Computed values

CoFeMg (Imma, #74), (112)-oriented surface by r2SCAN -> E_vac − EF 3.86 eV